Calculated properties

When the Al$_{\mathrm{Si}}$ defect in beta-Si$_{3}$N$_{4}$ (RTA solution at 300 K, charge-neutral centers with 1 unpaired electron, N$_{def}$ = 1×10^20 cm^-3) is calculated with HSE06 (partly with r²SCAN force constants) + T-matrix and Boltzmann transport (remark: the same calculation in r2SCAN missed its lab check; leaves out scattering by the defect's spin or reorientation; this method makes the pure crystal's conductivity far too high), the ν at 50% cumulative κ$_{L}$ is 3.8 THz and the phonon mean free path at 50% cumulative thermal conductivity is 350 nm.